{"formula": "MoVNb₂", "sg": "P4/mmm", "xc": "vdW-DF3-opt1", "DOS near EF (about ±0.2 eV) [states/eV per atom]": 1.151, "mean magnitude of the group velocity on the Fermi surface [10⁵ m/s]": 4.727}